compound & space group & case & theory & remark & isotropic ¹³C hyperfine coupling a [MHz] & axial ¹³C hyperfine coupling b (A∥ = a + 2b) [MHz] \\
\hline
C & Fd-3m & Be on C's site next to Si on C's site, charge -1, spin 1/2, about C3v symmetry, nucleus: C with 4 C at 1.52 to 1.55 Å, 2.66 Å from the atom with the most spin, mean of 3 alike & r2SCAN on HSE06 geometries & in a test radical the isotropic part was over 25% off the all-electron value & 10.8 & 1.88 \\
3C-silicon carbide & - & W$_{\mathrm{Si}}$, 3C polytype, charge +1, spin 1/2, about D2d symmetry, nucleus: C with 3 Si at 1.89 to 1.91 Å and 1 W at 1.99 Å, 1.99 Å from the atom with the most spin, mean of 4 alike & r2SCAN on HSE06 geometries & in a test radical the isotropic part was over 25% off the all-electron value & -11.2 & 1.44 \\